DFT results

crystal	symmetry	case	method	result
trigonal YGeTeO₆	P312	-	MACE-MPA-0 (machine-learned potential)	frequency of the lowest Γ-point optical mode (negative values denote imaginary frequencies) 48.98 cm⁻¹
tetragonal ScAsS₄	I4̄	-	DFT-PBEsol	frequency of the lowest Γ-point optical mode (negative values denote imaginary frequencies) 90.31 cm⁻¹
Y2TaP3O	Immm	-	DFT-PBEsol	frequency of the lowest Γ-point optical mode (negative values denote imaginary frequencies) -111.0 cm⁻¹
orthorhombic Pd₄In₃Sb	Cmmm	-	PET-OMat-S (machine-learned potential)	frequency of the lowest Γ-point optical mode (negative values denote imaginary frequencies) -80.15 cm⁻¹
tetragonal ordered Sc₀.₅Ga₀.₂₅Al₀.₂₅N	I4̄	uniaxial ε_[110] = +3%, ε⊥ = 0	DFT (r2SCAN)	frequency of the lowest Γ-point optical mode (negative values denote imaginary frequencies) 226.7 cm⁻¹; direction-averaged optical dielectric constant 5.738; directionally averaged long-wavelength refractive index 2.395
monoclinic Ca₂CdAuZn₄	Pm	-	PET-MAD-S 1.6 (machine-learned potential)	frequency of the lowest Γ-point optical mode (negative values denote imaginary frequencies) 50.73 cm⁻¹
Li5PSe	P4/mmm	-	DFT-PBEsol	frequency of the lowest Γ-point optical mode (negative values denote imaginary frequencies) 128.5 cm⁻¹; direction-averaged optical dielectric constant 6.171; directionally averaged long-wavelength refractive index 2.484; birefringence (ne − no) 0.003
hexagonal Pt₇Pd₂	P6̄2m	-	PET-OMat-S (machine-learned potential)	frequency of the lowest Γ-point optical mode (negative values denote imaginary frequencies) -49.66 cm⁻¹